Simulation summary

* orthorhombic ordered Hf$_{0.5}$Zr$_{1.5}$CN (Pmm2, No. 25): DFT-r2SCAN lattice constant a 3.279 Å, lattice constant b 4.620 Å, lattice constant c 6.570 Å
* tetragonal Ti$_8$GaC$_4$ (I4/m, No. 87): DFT-r2SCAN formation energy -0.80 eV/atom
* orthorhombic KLiO (001) (Cmce, No. 64), 6.4 Å slab: WC ionization potential 3.42 eV
* BaScCuTe3 (Cmcm): MACE-MPA-0 (machine-learned potential) shear modulus (Hill average) 19.49 GPa, Young's modulus (Hill average) 50.03 GPa, Poisson's ratio (Hill average) 0.283, longitudinal speed of sound in a polycrystal 3.323 km/s, transverse speed of sound in a polycrystal 1.827 km/s, elastic Debye temperature 195.6 K
* orthorhombic ordered Cs$_{0.5}$K$_{0.5}$C (010) (Pnma, No. 62), 14.6 Å slab: DFT-r2SCAN ionization potential 3.58 eV
* In2Ga3P2Sb3 (Cm): DFT-HSE06 calculated band gap 0.58 eV
* Ba2TeH2 (I4/mmm): DFT-r2SCAN volume 27.0 Å³/atom
* hexagonal SrHf$_3$N$_4$ (P6$_3$/mmc, No. 194), neutral nitrogen self-interstitial ($\mathrm{N_{i}}$), 48-atom host supercell: DFT-PBEsol density of states within about 0.4 eV of the Fermi level 0.221 states/eV per atom
* ZnInNO (Pmc21), (010) surface, 11.6 Å film: DFT-PBEsol surface energy 1.60 J/m2
* monoclinic Ni$_6$Au$_2$Sn$_7$Pb$_5$ (Pm, No. 6): DFT-r2SCAN volume 21.0 Å³/atom
* TlCuTiTe3 (P21/m), (010) surface, 5.8 Å film: r²SCAN+SOC work function 4.85 eV
* monoclinic Ta$_3$V$_2$C$_5$ (C2/m, No. 12): PET-OMAD-S (machine-learned potential) formation energy -0.60 eV/atom
* tetragonal Cd$_2$SPo (I$\bar{4}$2d, No. 122): PET-MAD-S 1.6 (machine-learned potential) formation energy -0.56 eV/atom
* tetragonal BaAuIn$_2$Si (I4mm, No. 107): DFT-HSE06 calculated band gap 0.00 eV
* orthorhombic Cs$_2$SnBrI$_3$ (100) (Immm, No. 71), 5.8 Å slab: HISS calculated band gap 2.43 eV
* triclinic Sc$_3$Si$_5$ (P1, No. 1): r²SCAN+D3(BJ) density of states within about 0.4 eV of the Fermi level 0.292 states/eV per atom
* monoclinic Zr$_6$B$_2$CS$_3$ (100) (C2/m, No. 12), 22.5 Å slab: r²SCAN+SOC (remark: doubtful: it includes the strain energy of another functional's geometry) surface energy 1.29 J/m2
* tetragonal Pd$_2$Au$_2$Bi (100) (P4/mbm, No. 127), 10.8 Å slab: DFT-r2SCAN work function 4.78 eV
* SrIrIn$_2$, (001) film, approximately 8 Å thick, with Al on the outermost In sites: HSEsol (remark: doubtful: this k-mesh is coarse for a metal) work function 3.72 eV
* wolframite-type NiMoO$_4$, palladium at the molybdenum position ($\mathrm{Pd_{Mo}}$), 1-in-4 replacement: LDA+U net spin moment of the cell 6 μB, largest spin moment on one atom 1.515 μB
* cubic PtCu$_3$ (Pm$\bar{3}$m, No. 221), antimony at the copper position ($\mathrm{Sb_{Cu}}$), 1-in-24 replacement: DFT-r2SCAN substitution energy -0.25 eV
* Mg2PtPd (Cmmm), Au substituting for Pt, 25% Au: DFT-PBEsol density of states within about 0.4 eV of the Fermi level 0.258 states/eV per atom
* tetragonal InGa$_5$As$_6$ (P$\bar{4}$m2, No. 115), silicon at the gallium position ($\mathrm{Si_{Ga}}$) (site 3 of 3), 1-in-20 replacement: r²SCAN+D3(BJ)-ATM (remark: doubtful: it includes the strain energy of another functional's geometry) substitution energy 1.59 eV
* orthorhombic Ti$_3$Pt$_2$NiSi$_3$ (100) (Imm2, No. 44), 8.1 Å slab: DFT-r2SCAN surface energy 2.33 J/m2
* PtSe2, sheet: DFT-r2SCAN ionization potential 5.96 eV
* NiTaO4 (I41md), (100) surface, 9.8 Å film: r²SCAN+rVV10 magnetic moment 0.17 μB/atom
* hexagonal Mn$_3$Cu$_4$Ge$_2$ (10$\bar{1}$0) (P$\bar{6}$2m, No. 189), 17.9 Å slab: DFT-HSE06 density of states within about 0.2 eV of the Fermi level 0.271 states/eV per atom, spin polarisation near the Fermi level -22.99 %, largest spin moment on one atom 4.301 μB
* tetragonal La$_2$Ir$_4$CoAs$_3$ (P$\bar{4}$m2, No. 115), neutral vacancy on the iridium sublattice ($\mathrm{V_{Ir}}$) (site 1 of 3), 30-atom host supercell, chemical potentials taken from the elemental phases: DFT-r2SCAN formation energy 0.38 eV
* trigonal V$_{10}$Ge$_7$ (P$\bar{3}$1m, No. 162), antimony at the germanium position ($\mathrm{Sb_{Ge}}$) (12-fold site), 1-in-14 replacement: DFT-r2SCAN density of states within about 0.4 eV of the Fermi level 0.754 states/eV per atom
* monoclinic Pd$_2$Au$_3$CuSn$_6$ (C2/m, No. 12): DFT-PBEsol density of states within about 0.4 eV of the Fermi level 0.359 states/eV per atom
* rhombohedral BaMoF$_6$ (11$\bar{2}$0) (R$\bar{3}$m, No. 166), 11.2 Å slab: DFT-PBEsol work function 4.97 eV
* orthorhombic Mg$_2$CdAg$_3$Cu$_2$ (C222, No. 21): vdW-DF (remark: doubtful: it includes the strain energy of another functional's geometry) energy of mixing from MgAg2Cu and MgCd2Cu in the I4/mmm structure -10.52 meV/atom